{"formula": "GaN (10-10) surface, otherwise clean", "case": "reaction C2H5* + H* → C2H6(g) (recombinative desorption) at two bonded surface atoms (Ga-C2H5 and N-H), 1.32 nm² surface cell", "xc": "transition-state theory on RPBE//r²SCAN+rVV10", "remark": "r2SCAN+rVV10 missed its lab check on barriers", "log10 of the rate constant of crossing the barrier in s⁻¹ (700 °C)": 1.9, "log10 of the rate constant of crossing the barrier in s⁻¹ (900 °C)": 3.9, "log10 of the rate constant of crossing the barrier in s⁻¹ (1100 °C)": 5.3}
{"formula": "Si(001)-(2×1), bare except at the reaction site", "case": "reaction SiH3* → SiH2* + H* (decomposition of an adsorbed fragment; the group's H moves to a surface Si atom that is three or more bonds from its site, and its Si atom bonds to a surface Ge atom that is bonded to its site) at the two atoms of one dimer (Si-SiH3 and Ge-H), 2.36 nm² surface cell", "xc": "transition-state theory on RPBE//r²SCAN+rVV10", "remark": "r2SCAN+rVV10 missed its lab check on barriers; a bare dimer is flat rather than buckled in some state; a lower path may exist; a spin crossing wasn't calculated; a structure isn't fully relaxed; its electronic state is in doubt", "log10 of the rate constant of crossing the barrier in s⁻¹ (400 °C)": 4.6, "log10 of the rate constant of crossing the barrier in s⁻¹ (600 °C)": 6.4, "log10 of the rate constant of crossing the barrier in s⁻¹ (800 °C)": 7.5, "log10 of the rate constant of crossing the barrier in s⁻¹ (1000 °C)": 8.3}
{"formula": "(001) surface of CuCl2", "case": "ligand transfer Cl* + Zn(C2H5)2 → C2H5* + ZnCl(C2H5), which hands C2H5 to a top Cu atom (originally bonded to 4 Cl), 1.67 nm² surface cell", "xc": "transition-state theory on r²SCAN+rVV10", "remark": "this method missed its lab check on barriers; a barrierless path may exist; a higher saddle may lie on the way; a lower magnetic state may exist; a spin crossing wasn't calculated; its electronic state is in doubt; the products lie above the transition state", "log10 of the rate constant of crossing the barrier in s⁻¹ (from the adsorbed state, 150 °C)": 1.7, "log10 of the rate constant of crossing the barrier in s⁻¹ (from the adsorbed state, 250 °C)": 3.8, "log10 of the rate constant of crossing the barrier in s⁻¹ (from the adsorbed state, 350 °C)": 5.2}
{"formula": "Si(001)-(2×1), bare except at the reaction site", "case": "reaction Ga(CH3)2* → GaCH3* + CH3* (decomposition of an adsorbed fragment; the group's CH3 moves to a surface Si atom that is three or more bonds from its site, and its Ga atom bonds to a surface Si atom that is two bonds from its site) at the two atoms of one dimer (Si-Ga(CH3)2 and Si-CH3), 2.36 nm² surface cell", "xc": "transition-state theory on HSE06-D3(BJ)//r²SCAN+rVV10", "remark": "r2SCAN+rVV10 missed its lab check on barriers; a state with two lone dangling bonds may have a lower, spin-polarized form", "log10 of the rate constant of crossing the barrier in s⁻¹ (400 °C)": 9.7, "log10 of the rate constant of crossing the barrier in s⁻¹ (600 °C)": 10.2, "log10 of the rate constant of crossing the barrier in s⁻¹ (800 °C)": 10.5, "log10 of the rate constant of crossing the barrier in s⁻¹ (1000 °C)": 10.7}
{"formula": "hydrogen-covered germanium (110) surface", "case": "reaction H* + H* → H2(g) (recombinative desorption) at two top atoms that surface each other across a trough (Ge-H and Ge-H), 1.36 nm² surface cell", "xc": "transition-state theory on HSE06-D3(BJ)//r²SCAN+rVV10", "remark": "r2SCAN+rVV10 missed its lab check on barriers", "log10 of the rate constant of crossing the barrier in s⁻¹ (300 °C)": -0.9, "log10 of the rate constant of crossing the barrier in s⁻¹ (400 °C)": 1.4, "log10 of the rate constant of crossing the barrier in s⁻¹ (500 °C)": 3.2}
{"formula": "hydroxylated α-Al2O3(0001), with 5.1 terminal OH and 5.1 bridging OH per nm²", "case": "reaction O-H* + SiMe3(NMe2) → O-SiMe3* + HNMe2 (first ligand exchange), 1.37 nm² cell", "xc": "transition-state theory on rev-vdW-DF2//r²SCAN+rVV10", "remark": "r2SCAN+rVV10 missed its lab check on barriers", "log10 of the rate constant of crossing the barrier in s⁻¹ (from the adsorbed state, 100 °C)": 3.1, "log10 of the rate constant of crossing the barrier in s⁻¹ (from the adsorbed state, 200 °C)": 5.1, "log10 of the rate constant of crossing the barrier in s⁻¹ (from the adsorbed state, 300 °C)": 6.4, "log10 of the rate constant of crossing the barrier in s⁻¹ (from the adsorbed state, 400 °C)": 7.3}
{"formula": "SiO2(101) surface in the α-cristobalite phase with a silanol number of 4.9 OH/nm² (single silanols)", "case": "etch step (*O)3ZrF + HF(g) → (*O)2ZrF2···*OH (HF adding across the Zr-O back bond; Zr in place of the reacting Si atom), 1.63 nm² surface cell", "xc": "transition-state theory on HSE06-D3(BJ)//r²SCAN+rVV10 with a ωB97M-V cluster correction", "remark": "r2SCAN+rVV10 missed its lab check on barriers; a lower adsorbed state, with the proton already passed, may exist; a lower path may exist", "log10 of the rate constant of crossing the barrier in s⁻¹ (from the adsorbed state, 25 °C)": 5.2, "log10 of the rate constant of crossing the barrier in s⁻¹ (from the adsorbed state, 250 °C)": 8.6, "log10 of the rate constant of crossing the barrier in s⁻¹ (from the adsorbed state, 600 °C)": 10.4}
{"formula": "unpassivated clean InAs(110) surface", "case": "reaction Te (adatom) + As (top layer) → Te (top layer) + As (adatom) (an adatom's exchange into the top layer), 1.57 nm² surface cell", "xc": "transition-state theory on RPBE//r²SCAN+rVV10", "remark": "not checked against measurements; a lower path may exist", "log10 of the rate constant of crossing the barrier in s⁻¹ (400 °C)": 4.4, "log10 of the rate constant of crossing the barrier in s⁻¹ (550 °C)": 5.8, "log10 of the rate constant of crossing the barrier in s⁻¹ (700 °C)": 6.9}
{"formula": "(110) surface of RuAl with 6.0 terrace Cl per nm²", "case": "etch step *AlCl + *Cl → AlCl2(g) (the Al is an adatom, and takes Cl from the terrace), 1.00 nm² surface cell", "xc": "transition-state theory on RPBE//r²SCAN+rVV10", "remark": "not checked against measurements; its electronic state is in doubt; r2SCAN+rVV10's magnetism here may be an artefact; the products lie above the transition state", "log10 of the rate constant of crossing the barrier in s⁻¹ (25 °C)": 10.9, "log10 of the rate constant of crossing the barrier in s⁻¹ (250 °C)": 11.8, "log10 of the rate constant of crossing the barrier in s⁻¹ (600 °C)": 12.3}
{"formula": "hydroxylated wurtzite ZnO(0001), OH_br density = 5.6 nm⁻² (br = bridging)", "case": "reaction O-H* + GaEt3 → O-GaEt2* + C2H6 (first ligand exchange), 1.08 nm² surface cell", "xc": "transition-state theory on HSE06-D3(BJ)//r²SCAN+rVV10", "remark": "r2SCAN+rVV10 missed its lab check on barriers; the polar slab has an unscreened field", "log10 of the rate constant of crossing the barrier in s⁻¹ (from an intermediate, 100 °C)": -0.2, "log10 of the rate constant of crossing the barrier in s⁻¹ (from an intermediate, 200 °C)": 2.5, "log10 of the rate constant of crossing the barrier in s⁻¹ (from an intermediate, 300 °C)": 4.3, "log10 of the rate constant of crossing the barrier in s⁻¹ (from an intermediate, 400 °C)": 5.5}
{"formula": "clean Si0.5Ge0.5(001)-(2×1), coherently strained to the Si lattice constant (−2.0%)", "case": "reaction As (adatom) + Si (top layer) → As (top layer) + Si (adatom) (an adatom's exchange into the top layer), 2.36 nm² surface cell", "xc": "transition-state theory on rev-vdW-DF2//r²SCAN+rVV10", "remark": "not checked against measurements; one random arrangement of the alloy", "log10 of the rate constant of crossing the barrier in s⁻¹ (400 °C)": 6.8, "log10 of the rate constant of crossing the barrier in s⁻¹ (600 °C)": 8.3, "log10 of the rate constant of crossing the barrier in s⁻¹ (800 °C)": 9.2, "log10 of the rate constant of crossing the barrier in s⁻¹ (1000 °C)": 9.8}
{"formula": "clean Si(001)-2×1 with −1.5% in-plane biaxial strain", "case": "reaction Sn (adatom) + Si (top layer) → Sn (top layer) + Si (adatom) (an adatom's exchange into the top layer), 2.29 nm² surface cell", "xc": "transition-state theory on HSE06-D3(BJ)//r²SCAN+rVV10", "remark": "not checked against measurements; a bare dimer is flat rather than buckled in some state; a spin crossing wasn't calculated", "log10 of the rate constant of crossing the barrier in s⁻¹ (from an intermediate, 400 °C)": 2.4, "log10 of the rate constant of crossing the barrier in s⁻¹ (from an intermediate, 600 °C)": 4.8, "log10 of the rate constant of crossing the barrier in s⁻¹ (from an intermediate, 800 °C)": 6.4, "log10 of the rate constant of crossing the barrier in s⁻¹ (from an intermediate, 1000 °C)": 7.4}
{"formula": "TiN(111), with a full layer of NH in the places of the next N", "case": "reaction N-H* + HfCl4 → N-HfCl3* + HCl (first ligand exchange), 0.93 nm² surface cell", "xc": "transition-state theory on r²SCAN+rVV10", "remark": "this method missed its lab check on barriers", "log10 of the rate constant of crossing the barrier in s⁻¹ (from the adsorbed state, 100 °C)": 9.3, "log10 of the rate constant of crossing the barrier in s⁻¹ (from the adsorbed state, 200 °C)": 10.1, "log10 of the rate constant of crossing the barrier in s⁻¹ (from the adsorbed state, 300 °C)": 10.6, "log10 of the rate constant of crossing the barrier in s⁻¹ (from the adsorbed state, 400 °C)": 11.0}
{"formula": "clean (110) surface of W", "case": "reaction Ti(NMe2)4 → Ti(NMe2)3* + NMe2* (dissociative adsorption), 1.13 nm² surface cell", "xc": "transition-state theory on RPBE//r²SCAN+rVV10", "remark": "r2SCAN+rVV10 missed its lab check on barriers", "log10 of the rate constant of crossing the barrier in s⁻¹ (from the adsorbed state, 100 °C)": 6.1, "log10 of the rate constant of crossing the barrier in s⁻¹ (from the adsorbed state, 200 °C)": 7.6}
{"formula": "HfF4 (amorphous)", "case": "ligand transfer F* + BCl3 → Cl* + BFCl2, which hands Cl to a top Hf atom (originally bonded to 6 F), 1.39 nm² surface cell", "xc": "transition-state theory on HSE06-D3(BJ)//r²SCAN+rVV10", "remark": "r2SCAN+rVV10 missed its lab check on barriers; a ligand has nearly transferred in the adsorbed state; a lower path may exist; much of the barrier may be the way back from a partly reacted state; one site of one small amorphous model", "log10 of the rate constant of crossing the barrier in s⁻¹ (from the adsorbed state, 150 °C)": 11.5, "log10 of the rate constant of crossing the barrier in s⁻¹ (from the adsorbed state, 250 °C)": 11.9, "log10 of the rate constant of crossing the barrier in s⁻¹ (from the adsorbed state, 350 °C)": 12.1}
{"formula": "Pt(111) with 0.9×10¹⁴ cm⁻² O adsorbed on the terrace", "case": "etch step *PtO + *O → PtO2(g) (the Pt is an adatom, and takes O from the terrace), 1.07 nm² surface cell", "xc": "transition-state theory on RPBE//r²SCAN+rVV10", "remark": "not checked against measurements; its electronic state is in doubt; the products lie above the transition state", "log10 of the rate constant of crossing the barrier in s⁻¹ (25 °C)": 2.6, "log10 of the rate constant of crossing the barrier in s⁻¹ (250 °C)": 7.3, "log10 of the rate constant of crossing the barrier in s⁻¹ (600 °C)": 9.8}
{"formula": "β-phase Ga2O3(010) surface after hydroxylation, with areal densities of 5.8 nm⁻² for terminal OH and 5.8 nm⁻² for bridging OH", "case": "reaction OH* + EtSH → SEt* + H2O (surface group's replacement), 1.37 nm² surface cell", "xc": "transition-state theory on rev-vdW-DF2//r²SCAN+rVV10", "remark": "not checked against measurements; the products lie above the transition state", "log10 of the rate constant of crossing the barrier in s⁻¹ (from the adsorbed state, 300 °C)": 10.5, "log10 of the rate constant of crossing the barrier in s⁻¹ (from the adsorbed state, 400 °C)": 10.8}
{"formula": "hydroxylated monoclinic-phase ZrO2 (001), bridging OH site density 7.5 per nm²", "case": "reaction O-H* + O-Hf(C5H5)(NMe2)2* → (O)2Hf(C5H5)(NMe2)* + HNMe2 (later ligand exchange; following O-H* + HfCp(NMe2)3 → O-Hf(C5H5)(NMe2)2* + HNMe2; the grafted Hf is bonded to two O and one OH of the surface), 1.07 nm² surface cell", "xc": "transition-state theory on rev-vdW-DF2//r²SCAN+rVV10", "remark": "r2SCAN+rVV10 missed its lab check on barriers; the products lie above the transition state", "log10 of the rate constant of crossing the barrier in s⁻¹ (100 °C)": 9.3, "log10 of the rate constant of crossing the barrier in s⁻¹ (200 °C)": 10.0, "log10 of the rate constant of crossing the barrier in s⁻¹ (300 °C)": 10.5, "log10 of the rate constant of crossing the barrier in s⁻¹ (400 °C)": 10.8}
{"formula": "a-HfO2 surface, no adsorbates", "case": "etch step *OH + *OH → *O + H2O(g) (H2O forming from OH and a neighbouring OH; once the site has reacted with 2 HBr), 1.19 nm² surface cell", "xc": "transition-state theory on rev-vdW-DF2//r²SCAN+rVV10", "remark": "not checked against measurements; one patch of a glass that a learned potential made; the initial surface may have a lower form; the products lie above the transition state", "log10 of the rate constant of crossing the barrier in s⁻¹ (25 °C)": -5.8, "log10 of the rate constant of crossing the barrier in s⁻¹ (250 °C)": 2.3, "log10 of the rate constant of crossing the barrier in s⁻¹ (600 °C)": 6.6}
{"formula": "β-Si3N4(0001) with mixed NH2 (6.0 per nm²) and NH (6.0 per nm²) termination", "case": "reaction N-H* + AlCl3 → N-AlCl2* + HCl (first ligand exchange), 1.50 nm² surface cell", "xc": "transition-state theory on r²SCAN+rVV10", "remark": "this method missed its lab check on barriers; the products lie above the transition state; the saddle may be that of another motion", "log10 of the rate constant of crossing the barrier in s⁻¹ (from the adsorbed state, 100 °C)": -4.6, "log10 of the rate constant of crossing the barrier in s⁻¹ (from the adsorbed state, 200 °C)": -0.8, "log10 of the rate constant of crossing the barrier in s⁻¹ (from the adsorbed state, 300 °C)": 1.6, "log10 of the rate constant of crossing the barrier in s⁻¹ (from the adsorbed state, 400 °C)": 3.3}
{"formula": "β-ZrF4(100)", "case": "ligand transfer F* + Hhfac → hfac* + HF, which hands hfac to a top Zr atom (originally bonded to 6 F), 1.54 nm² cell", "xc": "transition-state theory on ωB97M-V//r²SCAN+rVV10", "remark": "r2SCAN+rVV10 missed its lab check on barriers; the products lie above the transition state", "log10 of the rate constant of crossing the barrier in s⁻¹ (from the adsorbed state, 150 °C)": 6.2, "log10 of the rate constant of crossing the barrier in s⁻¹ (from the adsorbed state, 250 °C)": 7.5, "log10 of the rate constant of crossing the barrier in s⁻¹ (from the adsorbed state, 350 °C)": 8.3}
{"formula": "unpassivated clean AlN(10-10) surface", "case": "reaction In (adatom) + Al (top layer) → In (top layer) + Al (adatom) (an adatom's exchange into the top layer), 1.23 nm² surface cell", "xc": "transition-state theory on r²SCAN+rVV10", "remark": "not checked against measurements", "log10 of the rate constant of crossing the barrier in s⁻¹ (1100 °C)": 2.2, "log10 of the rate constant of crossing the barrier in s⁻¹ (1350 °C)": 3.9, "log10 of the rate constant of crossing the barrier in s⁻¹ (1600 °C)": 5.1}
{"formula": "AlN(10-10) with full NH2 coverage of the surface Al sites and full H coverage of the surface N sites (one per site)", "case": "reaction N-H* + N-AlEt2* → (N)2AlEt* + C2H6 (later ligand exchange; following N-H* + AlEt3 → N-AlEt2* + C2H6; the grafted Al is bonded to one N and one NH2 of the surface), 0.93 nm² surface cell", "xc": "transition-state theory on r²SCAN+rVV10", "remark": "this method missed its lab check on barriers; a higher saddle may lie on the way; a lower path may exist", "log10 of the rate constant of crossing the barrier in s⁻¹ (100 °C)": -4.0, "log10 of the rate constant of crossing the barrier in s⁻¹ (200 °C)": -0.4, "log10 of the rate constant of crossing the barrier in s⁻¹ (300 °C)": 1.9, "log10 of the rate constant of crossing the barrier in s⁻¹ (400 °C)": 3.5}
{"formula": "clean (110) face of SnO2 in the tetragonal rutile structure", "case": "etch step Cl2(g) → Cl (on 1 O) + Cl (on 1 Sn) (Cl2 breaking its Cl-Cl bond), 1.29 nm² surface cell", "xc": "transition-state theory on rev-vdW-DF2//r²SCAN+rVV10", "remark": "not checked against measurements; sensitive to the slab's thickness", "log10 of the rate constant of crossing the barrier in s⁻¹ (from the adsorbed state, 25 °C)": 10.2, "log10 of the rate constant of crossing the barrier in s⁻¹ (from the adsorbed state, 250 °C)": 11.1, "log10 of the rate constant of crossing the barrier in s⁻¹ (from the adsorbed state, 600 °C)": 11.5}